Simulation summary

Sc-substituted GaN in the layered hexagonal phase, kept flat, with Sc at 45.8% cation-site occupancy (stress-free, one quasi-random Ga26Sc22N48 cell) was studied in HSE06 on r²SCAN+rVV10 geometries (remark: not checked against measurements), where its energy referenced to the wurtzite polymorph equals 117.5 meV per formula unit. Within rev-vdW-DF2//r²SCAN+rVV10, the reaction MoF6 → MoF5* + F* at a full inhibitor layer of 3-hexyne (bound by hexyne → C6H9* + ½ H2; 2.8 per nm²), less one molecule per cell, on TiN (100), bare (1.78 nm² cell) (remark: not checked against measurements; its electronic state is in doubt) is found to have a final-state energy with products adsorbed, relative to reactants at infinite separation of -5.40 eV. Within transition-state theory on r²SCAN+rVV10, the reaction RuCpEt(CO)2 → Ru(C5H5)Et(CO)* + CO* (RuCpEt(CO)2 = dicarbonyl(cyclopentadienyl)(ethyl)ruthenium) at a full inhibitor layer of bis(dimethylamino)dimethylsilane (bound by SiMe2(NMe2)2 → SiC6H17N2* + ½ H2; 1.9 per nm²), less one molecule per cell, on pristine Ru(0001) (1.57 nm² cell, gas at 10 Pa) (remark: not checked against measurements; an unconfirmed saddle; with estimated vibrations) is found to have an Arrhenius activation energy of the reaction from the adsorbed state at 250 °C of 0.05 eV, a log10 of the prefactor of the reaction from the adsorbed state in s⁻¹ at 250 °C of 13.1, a base-10 logarithm of the unimolecular rate constant from the adsorbed state in s⁻¹ at 250 °C of 12.6, a log10 of the rate constant of the reverse reaction in s⁻¹ at 250 °C of 4.8 and a log10 of the reaction probability at 250 °C of 0.0. HfO2:(Sc,Ta) in the polar Pca2₁ phase, on 12.5% and 12.5% of cation sites respectively (stress-free, one quasi-random Hf24Sc4Ta4O64 cell, uniform polarization reversal through the tetragonal structure) was studied in HSE06 on r²SCAN+rVV10 geometries (remark: not checked against measurements; the tetragonal structure is distorted), where its transition-state energy for polarization switching, relative to the initial polar state equals 75.4 meV per formula unit. Within r²SCAN, C_i diffusion in Ti2N (No. 136) (at rest C takes a site of N and pushes that atom out) (remark: not checked against measurements; the lowest interstitial has a host atom off its site, which may take a high barrier to reach; in the undisturbed crystal it would dissolve less, bind to vacancies much more strongly and perhaps move faster; reaching this path from the most stable site may cost more) is found to have a 3D migration energy barrier Em without zero-point correction of 2.89 eV and a 3D migration energy barrier Em with zero-point correction of 2.86 eV. Within transition-state theory on r²SCAN+rVV10, the reaction MoCl5 → MoCl4* + Cl* at a full inhibitor layer of aniline (bound by aniline → C6H6N* + ½ H2; 2.0 per nm²), less one molecule per cell, on pristine Co(0001) (1.47 nm² cell, gas at 10 Pa) (remark: not checked against measurements; an unconfirmed saddle; with estimated vibrations) is found to have an Arrhenius activation energy of the reaction from the adsorbed state at 400 °C of 0.36 eV, a log10 of the prefactor of the reaction from the adsorbed state in s⁻¹ at 400 °C of 13.2, a base-10 logarithm of the unimolecular rate constant from the adsorbed state in s⁻¹ at 400 °C of 10.5, a log10 of the rate constant of the reverse reaction in s⁻¹ at 400 °C of 9.7 and a log10 of the one-way (forward) rate per site in s⁻¹ at 400 °C, with no reverse reaction of 4.1. Within PBEsol ΔSCF on r²SCAN+rVV10 geometries, a surface W atom (bonded to H and 10 W, and to Cl of the adsorbate; level with the adsorbate-free surface's top heavy atom) beside reacted HCl (split into Cl (on W) and H (on W)) on bare W(110) surface (coverage 0.88 per nm²) (remark: its lab check passed, but had no case like this; other products may be lower) is found to have a W 4f7/2 binding energy (referenced to the Fermi level, calibrated to one measured line) of 31.32 eV and a W 4f7/2 chemical shift referenced to the substrate's own W 4f7/2 line of -0.07 eV. Within HSE06-D3(BJ)//r²SCAN+rVV10, the etch step H2O2(g) → H2O (near the surface, with no covalent bond to it) + O (on the site's neighbour Si and a further Ge), with the surface's Si-Ge parted (the first reaction of H2O2 near the Si-Si back bond of (*Ge)(*GeH)(*Si)SiH) on Si0.5Ge0.5(100)(2×1) with two H per dimer (one on each atom) (at a site with one Si that starts bonded to Si at 2.36, Si at 2.36, Si at 2.39 and Ge at 2.41 Å, 1.22 nm² cell) (remark: its k-points omit Γ, so the gap may be too wide; one random arrangement of the alloy) is found to have a calculated band gap of the thin slab before the reaction step, including surface states of 2.07 eV, an E_HOMO (slab, before reaction, vs. vacuum) of -5.26 eV, an E_LUMO (slab, before reaction, vs. vacuum) of -3.19 eV, a calculated band gap of the thin slab at the transition state, including surface states of 1.48 eV and a calculated bandgap of the thin slab with surface states in the adsorbed-product configuration of 2.13 eV. HCOOH adsorbed on amorphous HfO2 with 6.7 OH per 100 Å² of surface (1.19 nm² cell, gas at 10 Pa) was studied in transition-state theory on HSE06-D3(BJ)//r²SCAN+rVV10 (remark: not checked against measurements; one patch of a glass that a learned potential made), where its log10 of the fractional coverage of physisorbed or chemisorbed intact molecules in equilibrium with the gas at 250 °C, not counting reactions equals -1.8. gaseous CHI (name: iodomethylene) was studied in CCSD(T)//ωB97X-D3(BJ) (remark: a ground state's spin is unsure; spin-contaminated), where its vertical ionization energy equals 8.91 eV and its adiabatic ionization potential equals 8.52 eV. Within RPBE//rev-vdW-DF2, the reaction Zn(C2H5)2F* → Zn(C2H5)F* + C2H5* on Mo(110) (remark: this method puts whole depositions too far uphill; a bond is so stretched that an adsorbate may be little more than its pieces) is found to have a ΔE_rxn (species adsorbed separately) of -0.33 eV. Within optB88-vdW//rev-vdW-DF2, the reaction Ir(MeCp)(chd)* + O* → Ir(cyclo[C(CH2)CHCHCHCH])(chd)* + OH* on Ir(111) precovered with 5.0 O per nm² (1.61 nm² cell, chd: 1,3-cyclohexadiene) (remark: the same calculation in rev-vdW-DF2 missed its lab check on clean surfaces' barriers) is found to have an activation barrier with respect to the separately adsorbed reactants of 1.35 eV. An interstitial aluminum atom (Al_i) in Si (in its lowest form at each charge) was studied in DD-r²SCAN, where its Ω_rel for q = +1 with EF at the valence-band maximum equals 12.0 Å^3, its trace of the relaxation volume tensor for q = +1, EF at the CBM equals 9.3 Å^3, its rate of change of the formation energy with equibiaxial tensile strain in (001), charge +1, Fermi level at the top of the valence band equals -94 meV/% and its strain derivative of the defect formation energy under uniaxial tension along [110], charge state +1, Fermi level at the VBM equals -44 meV/%. the bimolecular gas-phase exchange SiH(CH3)3 + Al(CH3)3 → Si(CH3)4 + AlH(CH3)2 was studied in PW6B95-D3(BJ)//ωB97X-D3(BJ) (remark: not checked against measurements), where its activation enthalpy at 298 K relative to the separated reactants on the singlet surface equals 83.2 kJ/mol. the gas-phase dissociative ionization e⁻ + WO(NMe2) → W(NMe2) + O⁺ + 2 e⁻ was studied in PBE0-D3(BJ)//ωB97X-D3(BJ) (remark: not checked against measurements), where its 0 K thermochemical threshold energy equals 21.20 eV. An O atom (bonded to 1 In, 1 Ga and 2 Zn; 2.98 Å from the defect) at an O vacancy holding one H (charge +1; as H on metal; the missing O was bonded to 1 In, 1 Ga and 1 Zn; nearest metals Ga at 1.6 Å, Zn at 2.0 Å, In at 2.4 Å, Zn at 3.5 Å and Zn at 3.7 Å) in non-crystalline In–Ga–Zn oxide with [In]:[Ga]:[Zn] = 2:1:2 was studied in HSE06 on r²SCAN geometries (remark: such values missed their lab check; a learned potential made the glass; the sign means little, as η is near 1), where its ¹⁷O quadrupole coupling constant (C_Q) equals -2.36 MHz. Within scalar-relativistic PBE0, the Kr–Pb pair (neutral atoms, isolated) (lowest electronic state found, relative to the separate atoms) (remark: not checked against measurements; lacks spin-orbit coupling, which matters here) is found to have an energy relative to the separated atoms at R = 1.8 Å of 13.36 eV, an energy relative to the separated atoms at R = 2 Å of 6.523 eV, an energy relative to the separated atoms at R = 2.2 Å of 3.108 eV, an energy relative to the separated atoms at R = 2.4 Å of 1.408 eV, an energy relative to the separated atoms at R = 2.6 Å of 0.580 eV and an energy relative to the separated atoms at R = 2.8 Å of 0.196 eV. Within binary-encounter-Bethe (BEB) theory on Hartree-Fock orbitals with an ωB97M-V threshold, gaseous AcOtBu (name: tert-butyl acetate) (remark: not checked against measurements) is found to have a total EI cross section (70 eV) of 16.9 Å², a total EI cross section (100 eV) of 16.9 Å², a total EI cross section (200 eV) of 13.9 Å², a total EI cross section (500 eV) of 8.35 Å² and a total EI cross section (1000 eV) of 5.11 Å². Within r²SCAN+rVV10, antipolar orthorhombic (Pbca) HfO2 with Lu on 12.5% of the cation sites and compensating vacancies on 3.12% of the O sites (stress-free, one quasi-random Hf28Lu4O62 cell) is found to have a crystal volume per cation-sublattice site of 33.52 Å^3. Within ωB97M(2)//PBE0-D3(BJ), the gas-phase reaction YCp3 + NH3 → YCp2(NH2) + CpH (remark: not checked against measurements) is found to have a 298 K reaction enthalpy of 91.3 kJ/mol. B2 RuSi (r2SCAN structure) was studied in r²SCAN + Boltzmann transport with a constant mean free path (remark: not checked against measurements), where its orbital magnetoresistance with the field perpendicular to the current (three-axis average, field × mean free path = 100 T nm) equals 2.6 %, its orbital magnetoresistance with the field perpendicular to the current (three-axis average, field × mean free path = 1000 T nm) equals 55 %, its ordinary (orbital) longitudinal magnetoresistance averaged over three axes at a field–mean-free-path product of 100 T nm equals 2.0 % and its ordinary (orbital) longitudinal magnetoresistance averaged over three axes at a field–mean-free-path product of 1000 T nm equals 27 %. Within HSE06, an interstitial copper atom (Cu_i) in alpha-Al2O3 (in its lowest form at each charge) (remark: not checked against measurements) is found to have a double donor level (+2/+1) above Ev of 2.82 eV, a pressure derivative of the (+2/+1) level position above the valence-band maximum of -8 meV/GPa and a rate of change with pressure of EC − ET for the (+2/+1) level of 59 meV/GPa. an O vacancy near the interface of amorphous SiO2 on single-layer MoS2 (1.8 Å into the amorphous SiO2 from interface 1, at a site bonded to 2 Si) was studied in HSE06+D3(BJ) (remark: one site in one model; a metastable level; includes a wider rearrangement of the stack; not converged with the cell's size; this method missed its lab check), where its energy separation from the monolayer MoS2 VBM up to the (+2/+1) transition level equals 1.42 eV, its transition level below conduction band of monolayer MoS2 (+2/+1) equals 0.70 eV, its +2/+1 trap level above the valence band edge of amorphous SiO2 equals 4.13 eV and its Ec − E(+2/+1), amorphous SiO2 equals 3.34 eV. an extra N atom in amorphous Ta4N5 (mean over cells, at the most stable site) was studied in r²SCAN (remark: a most stable site has a host atom moved to another place, and a lower one may have been missed; a learned potential made the glass), where its distance from N to the nearest host atom equals 2.02 Å and its coordination number of N equals 4.7. Within HSE06 on r²SCAN+rVV10 geometries, the P42/nmc tetragonal modification of ZrO2 (clamped to the polar phase's (001) plane at +2% biaxial strain, in its own lowest orientation) (remark: not checked against measurements; the tetragonal cell is distorted, and is tetragonal only on average) is found to have a highest occupied electronic level measured from that of the polar Pca2_1 film, with energies lined up at the anions of -0.13 eV and a conduction band edge relative to that of the polar Pca21 film, with levels aligned at the anions of 0.07 eV. Within PBE0-D3(BJ)/SMD//B3LYP-D4, the aqueous cleavage of the Si-Si bond of SiH3-SiH3 (a cluster model of silicon) by water (helped by H3PO4) (3 further explicit waters, etchant at 1 mol/L, direct path with no adduct) (remark: this method missed its lab check) is found to have an activation free energy at 25 °C (largest rise from the reactants or any earlier minimum) of 138.1 kJ/mol and a per-bond log10 TST rate (rate in s⁻¹) for 1 M etchant at T = 25 °C of -11.4. Within ωB97M-V/SMD//B3LYP-D4, H2O2-induced Ge–Ge bond oxidation in a GeHF2-GeH3 cluster modeling elemental Ge under aqueous conditions (3 further explicit waters, etchant at 1 mol/L, multistep oxidation) (remark: this method missed its lab check; the change with temperature is unreliable; ωB97M-V's barriers for Ge and SiGe are far above those from measured etch rates) is found to have an activation free energy at 80 °C (largest rise from the reactants or any earlier minimum) of 128.8 kJ/mol and a per-bond log10 TST rate (rate in s⁻¹) for 1 M etchant at T = 80 °C of -6.2. One NO molecule in glassy Si4O5N2 (at one cell's lowest site, centred 2.94 Å from the nearest atom of the undisturbed glass, closest contact N to O 2.77 Å) was studied in r²SCAN on r²SCAN+rVV10 geometries (remark: not checked against measurements; a learned potential made the glass; the search can miss sites where the gas takes an electron or reacts), where its binding energy of the dissolved species in the host (free gas as zero, negative if bound) equals -0.12 eV. the reaction Ta(CH3C(CH2)(CH3)N)(N(CH3)2)3* → Ta(N(CH3)2)3* + CH3C(CH2)(CH3)N* on Al-terminated Al3Ta(110) was studied in optB88-vdW//rev-vdW-DF2 (remark: this method puts whole depositions too far uphill), where its ΔE_rxn (species adsorbed separately) equals 0.60 eV. Within r²SCAN+rVV10, a free-standing (100) film of 6 cation layers cut from polar orthorhombic (Pca21) Hf0.5Zr0.5O2 (polar axis c, Hf and Zr in alternate planes, with 1 HCl taken up on each face per 26 Å² cell) (remark: not checked against measurements) is found to have an average bond distance in metal layer 1 counting from the positively polarised surface of 2.154 Å, an average bond distance in metal layer 2 counting from the positively polarised surface of 2.130 Å, an average bond distance in metal layer 3 counting from the positively polarised surface of 2.135 Å, an average bond distance in metal layer 4 counting from the positively polarised surface of 2.135 Å, an average bond distance in metal layer 5 counting from the positively polarised surface of 2.130 Å and an average bond distance in metal layer 6 counting from the positively polarised surface of 2.152 Å. Within r²SCAN-D4//PBE0-D3(BJ), the gas-phase reaction SiMe3(NHSiMe3) + NH3 → SiMe3(NH2) + SiMe3(NH2) (remark: not checked against measurements; the barrier from the reactants' complex may be much higher) is found to have an enthalpy of activation at 298 K (one step, relative to separated reactants) of 152.2 kJ/mol. Within rev-vdW-DF2//PBE0-D3(BJ), the gas-phase reaction SiH2Br2 → SiBr2 + H2 (remark: the same calculation in ωB97M-V missed its lab check on main-group barriers) is found to have a transition-state enthalpy relative to reactants at 298 K, one step of 256.2 kJ/mol.